We ran r2SCAN on a Zn atom (bonded to 4 O; 2.45 Å from the defect) at interstitial H (charge -1; as a hydroxyl; nearest metals Zn at 2.4 Å, Zn at 2.5 Å, Zn at 2.5 Å, Zn at 2.6 Å and Zn at 2.7 Å) in amorphous In-Zn oxide (In:Zn = 1:5) (remark: such values missed their lab check; a learned potential made the glass; metals trap two of the electrons, and in HSE06 such forms are almost never as stable as charge +1; includes a lasting rearrangement of the glass) and found that its QCC C_Q for Zn-67 is 36.5 MHz and its quadrupolar asymmetry parameter η_Q is 0.25. We ran r2SCAN on a Zn atom (bonded to 4 O; 3.54 Å from the defect) at an O vacancy (charge +2; the missing O was bonded to 2 In, 1 Ga and 1 Zn; nearest metals In at 2.3 Å, In at 2.3 Å, Zn at 2.5 Å, Ga at 2.9 Å and In at 3.3 Å) in a-In–Ga–Zn–O with cation ratio In:Ga:Zn = 5:1:3 (remark: such values missed their lab check; a learned potential made the glass; the structure isn't a minimum in HSE06; includes a lasting rearrangement of the glass) and found that its QCC C_Q for Zn-67 is 26.4 MHz and its quadrupolar asymmetry parameter η_Q is 0.43. When a Zn atom (bonded to 4 O at 1.92 to 2.04 Å) in amorphous In-Zn mixed oxide with a molar In-to-Zn ratio of 1:1 (defect-free, quenched sample 1) is calculated with LAK on r²SCAN geometries (remark: such values missed their lab check; a learned potential made the glass), the QCC C_Q for Zn-67 is 18.7 MHz. When a Zn atom (bonded to 5 O; 2.73 Å from the defect) at interstitial H (charge -1; as a hydroxyl; nearest metals Zn at 2.4 Å, Ga at 2.5 Å, Zn at 2.6 Å, Ga at 2.7 Å and Zn at 2.7 Å) in a-In–Ga–Zn–O with cation ratio In:Ga:Zn = 1:2:1 is calculated with r2SCAN (remark: such values missed their lab check; a learned potential made the glass; it may ionize in a larger cell; metals trap two of the electrons, and in HSE06 such forms are almost never as stable as charge +1), the QCC C_Q for Zn-67 is 15.9 MHz and the quadrupolar asymmetry parameter η_Q is 0.30. We ran HSE06 on r²SCAN geometries on a Zn atom (bonded to 4 O; 3.93 Å from the defect) at an O vacancy holding two H (charge +2; as one H on metal and a hydroxyl; the missing O was bonded to 2 In and 1 Ga; nearest metals Ga at 1.8 Å, In at 2.4 Å, Zn at 2.9 Å, In at 3.0 Å and In at 3.7 Å) in amorphous InGaZnO4 cooled from the melt at 270 K/ps (remark: such values missed their lab check; a learned potential made the glass) and found that its QCC C_Q for Zn-67 is 19.9 MHz. We ran r2SCAN on a Zn atom (bonded to 5 O; 2.66 Å from the defect) at interstitial H (charge -1; as a hydroxyl; nearest metals Ga at 2.3 Å, In at 2.4 Å, Zn at 2.7 Å, In at 2.7 Å and Zn at 2.8 Å) in a-In–Ga–Zn–O with cation ratio In:Ga:Zn = 2:1:2 (remark: such values missed their lab check; a learned potential made the glass; it may ionize in a larger cell; metals trap two of the electrons, and in HSE06 such forms are almost never as stable as charge +1) and found that its QCC C_Q for Zn-67 is -17.2 MHz and its quadrupolar asymmetry parameter η_Q is 0.82. We ran LAK on r²SCAN geometries on a Zn atom (neighbours O at 1.89, 1.93, 1.95 and 2.08 Å; nearest metal Zn at 3.10 Å; 2.47 Å from the defect) at interstitial H (charge +1; as a hydroxyl; nearest metals Zn at 2.5 Å, Zn at 2.6 Å, Ga at 2.7 Å, In at 2.7 Å and In at 2.9 Å) in a-In–Ga–Zn–O with cation ratio In:Ga:Zn = 2:2:1 (remark: such values missed their lab check; a learned potential made the glass) and found that its QCC C_Q for Zn-67 is -22.5 MHz and its quadrupolar asymmetry parameter η_Q is 0.85. We ran LAK on r²SCAN geometries on a Zn atom (bonded to 6 O; 3.32 Å from the defect) at interstitial H (charge -1; as H on metal; nearest metals Zn at 1.6 Å, Ga at 2.6 Å, Ga at 2.7 Å, Ga at 3.1 Å and Ga at 3.1 Å) in amorphous In-Ga-Zn oxide (In:Ga:Zn = 2:3:1) (remark: such values missed their lab check; a learned potential made the glass; usually not the lowest form at this charge) and found that its QCC C_Q for Zn-67 is 23.3 MHz.